Relaxed structures from a DFT study of randomly placed Ru atoms on Mo sites in Mo (Im-3m); 6.0 per 100 lattice sites

They can include metastable forms, forms that only their symmetry keeps from distorting, and reference structures, such as a clean host or a free molecule. Many lattices were held, and may come from another functional. Learned potentials proposed many of the starting structures, and made any amorphous part.

A periodic cell (188 Mo and 12 Ru atoms), relaxed in PBEsol with the lattice free:
200
Lattice="-3.128 -6.2373 -12.4606 3.1211 -12.4518 6.2207 -14.0198 -1.5547 4.6564" pbc="T T T"
Mo -4.689 -7.826 -10.916
Mo -3.12 -9.357 -9.348
Mo -6.25 -9.346 -9.345
Mo -6.229 -6.25 -9.34
Mo -3.13 -6.234 -9.345
Mo -1.563 -14.005 -7.772
Mo -7.81 -10.94 -7.807
Mo -4.684 -10.906 -7.848
Mo -1.569 -10.904 -7.798
Mo -17.141 -7.794 -7.802
Mo -14.039 -7.832 -7.804
Mo -10.927 -7.799 -7.794
Mo -7.799 -7.802 -7.803
Mo -4.676 -7.784 -7.796
Mo -4.685 -4.642 -7.795
Mo -6.237 -15.572 -6.251
Mo -3.113 -15.561 -6.292
Mo -12.485 -6.243 -6.255
Mo -12.471 -12.489 -6.247
Mo -9.362 -12.458 -6.239
Mo -3.125 -12.465 -6.24
Mo -6.228 -12.448 -6.231
Mo -9.355 -9.35 -6.234
Mo -15.597 -9.334 -6.235
Mo -12.462 -9.342 -6.237
Mo -6.238 -9.348 -6.244
Mo -3.124 -9.345 -6.238
Mo -9.342 -6.242 -6.242
Mo -6.237 -6.231 -6.238
Mo -3.126 -6.218 -6.232
Ru -4.686 -17.151 -4.7
Mo -7.766 -17.131 -4.684
Mo -1.601 -17.14 -4.683
Mo -4.677 -14.054 -4.685
Mo -14.033 -14.018 -4.693
Mo -10.905 -14.018 -4.687
Mo -7.793 -14.024 -4.722
Mo -14.032 -10.906 -4.725
Mo -10.918 -10.887 -4.683
Mo -7.796 -10.907 -4.688
Mo -4.678 -10.907 -4.696
Mo -1.562 -10.906 -4.675
Mo -14.028 -7.79 -4.687
Mo -7.799 -7.788 -4.684
Mo -4.679 -7.793 -4.681
Mo -1.551 -7.788 -4.672
Mo -10.909 -7.747 -4.681
Mo -7.835 -4.679 -4.684
Mo -4.686 -4.671 -4.674
Mo -1.568 -14.024 -4.649
Mo -1.55 -4.677 -4.624
Mo -9.353 -18.688 -3.139
Mo -6.245 -18.696 -3.123
Mo -12.471 -15.578 -3.14
Mo -9.348 -15.569 -3.125
Mo -6.248 -15.563 -3.122
Mo -3.126 -15.577 -3.141
Mo 0.026 -15.585 -3.13
Mo -12.472 -12.467 -3.139
Mo -9.354 -12.458 -3.128
Mo -6.234 -12.466 -3.133
Mo -3.131 -12.441 -3.139
Mo 0.005 -12.445 -3.086
Mo -15.581 -9.341 -3.132
Mo -12.472 -9.349 -3.137
Mo -9.354 -9.342 -3.098
Mo -6.231 -9.348 -3.132
Mo -3.12 -9.338 -3.124
Mo -0.001 -9.343 -3.104
Mo -9.337 -6.251 -3.072
Mo -15.59 -6.223 -3.121
Mo -12.485 -6.236 -3.122
Mo -6.226 -6.223 -3.13
Mo -3.12 -6.229 -3.126
Mo -6.232 -3.116 -3.119
Mo -3.124 -3.09 -3.131
Mo -14.031 -17.13 -1.578
Mo -10.909 -17.142 -1.574
Mo -4.676 -17.127 -1.606
Mo -14.025 -14.012 -1.561
Mo -10.915 -14.015 -1.576
Mo -7.788 -14.014 -1.579
Mo -4.637 -14.011 -1.576
Ru -1.582 -14.04 -1.6
Mo -14.026 -10.9 -1.581
Mo -10.913 -10.908 -1.573
Mo -7.782 -10.91 -1.579
Mo -4.671 -10.902 -1.568
Mo -1.564 -10.923 -1.569
Mo -14.037 -7.788 -1.567
Mo -10.941 -7.778 -1.601
Mo -7.758 -7.791 -1.589
Mo -4.674 -7.794 -1.558
Mo -1.556 -7.764 -1.554
Mo -14.03 -4.672 -1.568
Mo -10.921 -4.661 -1.6
Mo -7.78 -4.661 -1.58
Mo -4.643 -4.672 -1.558
Mo -1.564 -1.601 -1.553
Mo -7.791 -17.132 -1.544
Ru -1.558 -4.67 -1.462
Mo -12.476 -18.688 -0.039
Mo -12.471 -15.571 -0.017
Mo -6.222 -15.559 -0.031
Mo -3.125 -15.585 0.004
Mo -9.361 -15.548 -0.022
Mo 0.009 -15.539 0.003
Mo -12.46 -12.451 -0.023
Mo -6.222 -12.456 -0.015
Mo -3.091 -12.455 -0.009
Mo -9.345 -12.413 -0.005
Mo -3.12 -9.351 -0.005
Mo 0 -9.375 0.032
Mo -12.429 -9.334 -0.019
Mo -6.259 -9.336 -0.012
Ru -9.351 -9.236 -0.019
Ru -9.346 -6.309 -0.008
Mo -3.161 -6.254 -0.008
Mo 0.036 -6.267 0.003
Mo -12.43 -6.22 -0.011
Mo -6.272 -6.231 -0.013
Mo -9.354 -3.167 -0.009
Mo -6.236 -3.12 -0.005
Mo -3.134 -3.086 -0.005
Mo 0.077 -3.084 -0.01
Ru 0.039 -12.407 0.055
Ru -1.55 -4.659 1.448
Mo -10.869 -17.13 1.538
Ru -7.788 -17.128 1.549
Mo -10.906 -14.013 1.544
Mo -7.791 -14.049 1.54
Mo -4.673 -14.012 1.541
Mo -1.566 -14.012 1.505
Mo -10.91 -10.9 1.545
Mo -7.79 -10.922 1.543
Mo -4.683 -10.892 1.55
Mo -14.021 -7.793 1.531
Mo -1.571 -7.727 1.529
Mo -14.007 -4.67 1.54
Mo -7.781 -4.658 1.55
Mo -4.641 -4.662 1.542
Mo -7.788 -1.55 1.541
Mo -4.679 -1.519 1.545
Mo 1.575 -14.031 1.567
Mo -1.584 -10.886 1.557
Mo -10.935 -7.78 1.574
Mo -7.756 -7.792 1.573
Mo -4.677 -7.787 1.586
Mo -10.918 -4.666 1.579
Mo -12.51 -15.574 3.083
Mo -9.38 -15.55 3.11
Mo -6.22 -15.566 3.104
Mo -9.345 -12.453 3.131
Mo -6.229 -12.459 3.103
Mo -3.108 -12.455 3.096
Mo -12.45 -12.445 3.08
Mo 0.002 -12.414 3.077
Mo -6.22 -9.351 3.093
Mo -3.064 -9.35 3.092
Mo -12.47 -9.348 3.097
Mo -9.345 -9.338 3.07
Ru -0.003 -9.347 3.093
Mo 0.005 -6.282 3.124
Mo -12.517 -6.24 3.101
Mo -9.343 -6.246 3.052
Mo -6.238 -6.206 3.088
Mo -3.104 -6.229 3.106
Mo -12.472 -3.091 3.081
Mo -9.332 -3.111 3.096
Mo -6.226 -3.108 3.11
Mo -10.943 -14.021 4.643
Mo -7.787 -14.021 4.642
Mo -1.561 -13.999 4.64
Mo -10.919 -10.873 4.643
Mo -7.777 -10.877 4.641
Ru -10.897 -4.679 4.648
Mo -4.676 -13.998 4.654
Mo -4.673 -10.863 4.66
Mo -1.572 -10.907 4.706
Mo 1.566 -10.917 4.67
Mo -7.759 -7.781 4.659
Ru -4.695 -7.787 4.652
Mo -1.602 -7.774 4.668
Mo -10.883 -7.743 4.651
Mo -7.822 -4.676 4.656
Mo -9.34 -15.536 6.206
Mo -12.384 -12.453 6.205
Ru -9.341 -12.461 6.209
Mo -6.264 -12.472 6.212
Mo -3.144 -12.472 6.203
Mo 0.018 -12.454 6.195
Mo -9.347 -9.376 6.204
Mo -6.246 -9.365 6.23
Mo -12.447 -9.338 6.205
Mo -12.514 -6.24 6.217
Mo -10.927 -14.015 7.772
Mo -7.776 -14.025 7.78
Mo -10.944 -10.875 7.786
Mo -7.777 -10.886 7.781
Mo -9.341 -12.449 9.289

A periodic cell (188 Mo and 12 Ru atoms), relaxed in PBEsol with the lattice free:
200
Lattice="0.0045 -6.2254 -12.451 -12.465 -6.2286 3.1188 -6.2337 12.4634 -6.2297" pbc="T T T"
Mo -7.816 4.672 -17.113
Mo -12.49 3.074 -15.569
Mo -9.331 3.111 -15.561
Mo -6.231 3.12 -15.572
Mo -6.23 6.238 -15.586
Mo -10.901 4.679 -14.051
Mo -14.022 -1.556 -14.002
Mo -10.897 -1.571 -14.002
Mo -7.787 -1.558 -14.01
Mo -4.666 -1.595 -14.021
Mo -17.147 -1.545 -14.013
Mo -4.67 1.548 -14.013
Mo -17.136 1.567 -14.032
Mo -14.036 1.571 -14.001
Mo -10.896 1.575 -14.01
Mo -7.784 1.552 -14.005
Mo -7.796 4.675 -14.016
Mo -4.673 4.683 -13.997
Mo -12.465 -3.106 -12.451
Mo -9.336 -3.125 -12.451
Mo -15.58 0.005 -12.457
Mo -12.465 0.009 -12.501
Mo -9.348 0.004 -12.458
Mo -6.227 -0.012 -12.452
Mo -3.115 0.001 -12.452
Mo -12.462 3.118 -12.462
Mo -9.343 3.125 -12.452
Mo -6.227 3.117 -12.456
Mo -9.347 6.237 -12.451
Mo -6.238 6.222 -12.472
Mo -12.456 -6.222 -12.437
Mo -15.586 -3.114 -12.445
Mo -6.23 -3.145 -12.439
Mo -3.109 -3.1 -12.425
Mo -15.584 3.125 -12.449
Mo -14.011 -7.789 -10.9
Mo -10.886 -7.812 -10.927
Mo -7.759 -7.801 -10.883
Ru -4.608 -7.806 -10.879
Mo -14.02 -4.665 -10.89
Mo -10.9 -4.682 -10.898
Mo -4.662 -4.718 -10.941
Mo -1.559 -4.676 -10.904
Mo -7.796 -4.642 -10.864
Mo -14.012 -1.555 -10.899
Mo -10.903 -1.555 -10.892
Mo -4.674 -1.575 -10.9
Mo -1.555 -1.55 -10.889
Mo -7.795 -1.546 -10.888
Mo -17.136 1.569 -10.874
Mo -14.023 1.567 -10.892
Mo -10.907 1.562 -10.895
Mo -7.795 1.559 -10.895
Mo -4.674 1.573 -10.889
Mo -14.012 4.688 -10.896
Mo -10.904 4.681 -10.908
Mo -7.784 4.683 -10.893
Mo -4.677 4.715 -10.862
Mo -7.747 7.791 -10.908
Mo -9.342 -6.232 -9.354
Mo -6.239 -6.233 -9.384
Mo -15.571 3.129 -9.355
Mo -6.238 3.113 -9.354
Mo -12.486 -9.333 -9.326
Mo -9.351 -9.334 -9.318
Mo -12.464 -6.23 -9.333
Mo -3.104 -6.206 -9.331
Mo -15.579 -3.11 -9.336
Mo -12.464 -3.11 -9.335
Mo -9.351 -3.108 -9.33
Mo -6.228 -3.122 -9.341
Mo -3.112 -3.112 -9.325
Mo -15.575 -0.003 -9.345
Mo -12.467 0.007 -9.35
Mo -9.347 0.008 -9.326
Mo -6.228 0.004 -9.337
Mo -3.114 0.005 -9.337
Mo -12.466 3.128 -9.334
Mo -9.344 3.134 -9.342
Mo -12.465 6.243 -9.291
Mo -9.354 6.273 -9.336
Mo -6.266 6.257 -9.344
Mo -6.292 9.404 -9.329
Mo -10.896 -7.785 -7.792
Mo -7.77 -7.774 -7.78
Mo -14.015 -4.669 -7.779
Mo -10.899 -4.667 -7.775
Mo -7.788 -4.661 -7.767
Mo -4.67 -4.67 -7.796
Mo -1.547 -4.662 -7.775
Mo -14.025 -1.543 -7.774
Mo -10.904 -1.549 -7.759
Mo -7.787 -1.55 -7.773
Mo -4.675 -1.545 -7.773
Mo -1.56 -1.549 -7.785
Ru -17.131 1.572 -7.777
Mo -14.048 1.577 -7.783
Mo -10.918 1.568 -7.778
Mo -7.792 1.564 -7.772
Mo -4.675 1.591 -7.766
Mo -17.11 4.645 -7.785
Mo -14.022 4.675 -7.788
Mo -10.888 4.681 -7.788
Mo -7.768 4.676 -7.779
Ru -4.681 4.69 -7.788
Mo -10.916 7.814 -7.773
Mo -7.771 7.776 -7.78
Mo -9.334 9.337 -6.296
Mo -12.463 -9.338 -6.222
Mo -12.461 -6.224 -6.207
Mo -9.346 -6.225 -6.222
Mo -6.234 -6.235 -6.233
Mo -15.572 -3.116 -6.234
Mo -12.466 -3.109 -6.224
Mo -9.347 -3.108 -6.216
Mo -6.225 -3.118 -6.22
Mo -3.126 -3.122 -6.198
Mo -0.017 -3.096 -6.225
Mo -15.553 0.004 -6.219
Mo -12.46 0.016 -6.219
Mo -9.345 0.006 -6.186
Mo -6.235 0.01 -6.21
Mo -3.109 0.001 -6.217
Mo -15.595 3.132 -6.214
Mo -9.344 3.113 -6.229
Mo -6.233 3.119 -6.225
Mo -3.107 3.116 -6.223
Mo -12.474 3.161 -6.222
Mo -15.582 6.229 -6.23
Mo -9.386 6.236 -6.224
Mo -6.248 6.243 -6.217
Mo -6.236 9.356 -6.239
Ru -12.486 6.239 -6.121
Mo -10.9 -7.783 -4.657
Mo -14.028 -4.668 -4.661
Mo -7.778 -4.674 -4.661
Mo -4.674 -4.677 -4.671
Mo -14.04 -1.557 -4.656
Mo -7.785 -1.579 -4.674
Mo -1.548 -1.558 -4.705
Mo -17.14 1.551 -4.705
Mo -14.033 1.566 -4.677
Mo -10.926 1.572 -4.675
Mo -7.782 1.569 -4.665
Mo -17.136 4.703 -4.668
Mo -14.055 4.658 -4.664
Mo -10.879 4.661 -4.669
Mo -7.79 4.679 -4.678
Mo -4.659 4.673 -4.698
Mo -14.082 7.821 -4.668
Mo -7.8 7.797 -4.669
Mo -4.674 7.786 -4.692
Mo -10.887 7.869 -4.678
Mo -10.903 -4.663 -4.641
Mo -10.923 -1.56 -4.619
Mo -4.687 -1.539 -4.648
Mo -4.673 1.557 -4.625
Ru -12.462 6.24 -3.211
Mo -12.458 -6.223 -3.075
Mo -9.349 -6.213 -3.097
Mo -12.472 -3.123 -3.121
Mo -9.329 -3.08 -3.129
Mo -6.195 -3.105 -3.099
Ru -3.106 -3.108 -3.124
Mo -3.076 -0.068 -3.131
Mo -15.558 0.012 -3.103
Mo -12.433 0.024 -3.115
Ru -9.298 0.04 -3.116
Mo -6.262 -0.013 -3.077
Mo -15.586 3.107 -3.104
Mo -12.471 3.144 -3.118
Mo -9.357 3.091 -3.113
Mo -6.259 3.12 -3.125
Mo -3.101 3.11 -3.13
Mo -15.54 6.21 -3.111
Mo -9.384 6.224 -3.126
Mo -6.244 6.228 -3.115
Mo -3.116 6.222 -3.116
Mo -7.805 -4.67 -1.555
Mo -7.838 -1.602 -1.572
Mo -13.988 -1.54 -1.563
Mo -14.01 1.566 -1.553
Ru -4.608 1.574 -1.585
Mo -14.028 -4.643 -1.549
Mo -10.891 -4.64 -1.506
Ru -10.952 -1.608 -1.506
Mo -4.694 -1.5 -1.486
Mo -1.578 -1.546 -1.501
Mo -10.901 1.526 -1.544
Mo -7.74 1.59 -1.548
Mo -1.564 1.561 -1.546
Ru -12.501 -6.275 -0.034
Mo -12.493 -3.178 0.013
Mo -9.299 -3.098 -0.015
Mo -6.236 -3.122 -0.003
Mo -9.305 0.007 -0.033
Ru -6.361 -0.014 -0.009
Mo -3.117 0 -0.017
Ru -10.878 -4.621 1.583
Mo -12.466 -6.227 3.077

A periodic cell (188 Mo and 12 Ru atoms), relaxed in PBEsol with the lattice free:
200
Lattice="-0.0013 12.4522 6.2278 0.002 6.224 -12.451 -15.5967 0.0004 0.0026" pbc="T T T"
Mo -6.231 6.226 -12.435
Mo -1.575 7.75 -10.896
Mo -14.025 7.766 -10.904
Mo -10.926 7.781 -10.886
Mo -7.809 7.774 -10.885
Mo -4.688 7.809 -10.899
Ru -15.548 9.312 -9.366
Mo -12.494 9.332 -9.353
Mo -3.067 9.314 -9.35
Mo -12.482 6.221 -9.334
Mo -9.341 6.221 -9.334
Mo -6.228 6.226 -9.303
Mo -3.122 6.228 -9.337
Mo -0.01 6.271 -9.336
Mo -9.359 9.339 -9.338
Mo -6.224 9.331 -9.329
Mo -15.587 12.403 -9.307
Mo -9.354 12.445 -9.331
Mo -6.237 12.455 -9.328
Mo -14.043 4.686 -7.787
Mo -10.911 4.677 -7.795
Mo -7.814 4.653 -7.785
Mo -4.677 4.662 -7.766
Mo -1.561 4.681 -7.783
Mo -14.03 7.775 -7.758
Mo -10.923 7.779 -7.778
Mo -7.813 7.786 -7.781
Mo -4.659 7.801 -7.786
Mo -1.566 7.815 -7.762
Mo -14.058 10.89 -7.781
Mo -10.932 10.893 -7.773
Mo -7.79 10.893 -7.78
Mo -4.662 10.891 -7.837
Ru -1.686 10.906 -7.767
Mo -14.032 14.021 -7.823
Mo -10.912 13.992 -7.785
Mo -7.803 14.008 -7.77
Mo -4.673 14.002 -7.791
Mo -1.565 13.967 -7.735
Mo -15.593 9.385 -6.262
Mo -15.567 3.12 -6.222
Ru -12.483 3.119 -6.233
Mo -3.11 3.115 -6.224
Mo -6.236 3.154 -6.218
Mo -12.463 6.193 -6.206
Mo -9.324 6.221 -6.221
Ru -6.218 6.237 -6.233
Mo -3.152 6.223 -6.223
Mo -0.007 6.246 -6.223
Mo -12.49 9.34 -6.234
Mo -9.351 9.339 -6.222
Mo -6.223 9.301 -6.229
Mo -3.13 9.318 -6.201
Mo -9.362 12.449 -6.193
Mo -6.222 12.435 -6.223
Ru -15.452 12.467 -6.246
Mo -12.489 12.489 -6.226
Mo -3.099 12.454 -6.223
Mo -15.543 15.523 -6.233
Ru -12.491 15.55 -6.202
Mo -9.387 15.558 -6.218
Mo -6.237 15.561 -6.23
Mo -3.115 15.569 -6.249
Mo -12.471 18.641 -6.228
Mo -15.594 18.662 -6.218
Mo -14.051 4.683 -4.652
Mo -10.91 4.68 -4.661
Mo -7.818 4.655 -4.66
Mo -1.555 4.673 -4.67
Mo -14.032 7.78 -4.662
Mo -10.922 7.782 -4.67
Mo -7.818 7.795 -4.66
Mo -1.551 7.807 -4.678
Mo -10.936 10.884 -4.677
Mo -7.789 10.886 -4.683
Mo -4.67 10.896 -4.686
Mo -1.563 10.94 -4.714
Mo -10.938 14.007 -4.663
Mo -7.781 14.017 -4.676
Mo -4.666 14.018 -4.662
Mo -14.049 17.124 -4.655
Mo -7.8 17.115 -4.66
Mo -4.676 17.127 -4.659
Mo -1.559 17.082 -4.665
Mo -4.665 4.661 -4.595
Mo -4.669 7.785 -4.608
Mo -14.027 10.873 -4.644
Mo -14.087 14.009 -4.621
Ru -1.621 14.03 -4.641
Mo -10.911 17.129 -4.649
Mo -6.258 6.224 -3.181
Mo -15.584 12.435 -3.152
Mo -12.479 3.119 -3.141
Mo -9.357 3.111 -3.112
Mo -6.238 3.11 -3.118
Mo -3.109 3.104 -3.109
Mo -0.005 3.11 -3.105
Mo -12.478 6.224 -3.076
Mo -9.353 6.241 -3.106
Mo -3.098 6.221 -3.135
Mo 0 6.229 -3.101
Mo -12.47 9.334 -3.102
Mo -6.239 9.344 -3.126
Mo -3.111 9.344 -3.109
Mo -0.006 9.347 -3.138
Mo -9.349 9.377 -3.107
Ru -9.337 12.432 -3.113
Mo -6.262 12.447 -3.111
Mo -3.139 12.432 -3.106
Mo -12.45 12.459 -3.116
Mo -9.363 15.519 -3.115
Mo -15.564 15.591 -3.099
Mo -12.466 15.567 -3.1
Mo -6.233 15.56 -3.109
Mo -3.121 15.573 -3.101
Mo -1.554 1.549 -1.56
Mo -14.039 1.557 -1.554
Mo -10.922 1.553 -1.552
Mo -7.807 1.554 -1.558
Mo -4.681 1.608 -1.55
Mo -14.063 4.658 -1.559
Mo -10.901 4.659 -1.566
Mo -14.056 7.792 -1.563
Mo -10.901 7.799 -1.567
Mo -7.779 7.783 -1.558
Mo -1.58 7.785 -1.558
Mo -4.684 10.841 -1.559
Mo -1.558 10.901 -1.581
Mo -14.053 13.996 -1.564
Mo -10.925 14.012 -1.554
Mo -4.678 13.995 -1.553
Mo -1.559 14.012 -1.593
Mo -7.765 4.676 -1.55
Mo -1.594 4.673 -1.535
Ru -4.679 4.765 -1.453
Ru -4.692 7.674 -1.527
Mo -14.031 10.891 -1.549
Mo -10.933 10.893 -1.546
Mo -7.787 10.881 -1.536
Mo -7.792 14.019 -1.543
Mo -15.595 3.112 0.038
Mo -12.48 3.131 -0.012
Mo -9.361 3.117 -0.001
Mo -6.261 3.096 0.001
Mo -3.096 3.096 0.001
Mo -15.557 6.22 0.025
Ru -12.469 6.225 -0.005
Mo -9.396 6.227 0.003
Mo -6.308 6.239 0.008
Mo -3.042 6.246 0.011
Mo -12.481 9.314 0.016
Mo -9.354 9.338 0.001
Mo -6.238 9.345 0.005
Mo -3.108 9.343 -0.002
Mo -0.001 9.334 -0.005
Mo -12.477 12.474 -0.004
Mo -9.357 12.451 -0.032
Mo -6.234 12.466 0.001
Mo -3.117 12.451 -0.002
Mo 0.001 12.452 -0.018
Mo -9.383 15.563 0.002
Ru -4.681 4.687 1.471
Mo -4.686 7.741 1.511
Mo -1.556 14.009 1.54
Mo -14.048 4.678 1.564
Mo -10.906 4.659 1.575
Mo -7.781 4.665 1.564
Mo -1.6 4.675 1.599
Mo -14.043 7.796 1.562
Mo -10.915 7.791 1.572
Mo -7.812 7.79 1.566
Mo -1.551 7.785 1.587
Mo -14.039 10.897 1.557
Mo -10.925 10.895 1.562
Mo -7.808 10.901 1.564
Mo -4.68 10.879 1.552
Mo -1.553 10.9 1.557
Mo -14.048 13.999 1.569
Mo -10.915 14 1.57
Mo -7.804 14.008 1.556
Mo -4.681 14.009 1.562
Mo -12.485 6.222 3.092
Mo -3.119 6.269 3.099
Mo -12.474 9.339 3.138
Mo -9.35 9.341 3.122
Mo -6.231 9.334 3.111
Mo -3.126 9.342 3.102
Mo -0.008 9.317 3.122
Mo -0.013 12.446 3.113
Mo -12.48 12.453 3.111
Mo -9.346 12.454 3.106
Mo -6.231 12.452 3.12
Mo -3.123 12.453 3.116
Mo -14.048 10.909 4.655
Mo -10.923 10.897 4.67
Mo -7.81 10.897 4.677
Mo -4.687 10.912 4.669
Mo -1.557 10.872 4.678
Mo -3.123 12.447 6.225
Mo -9.357 12.45 6.228
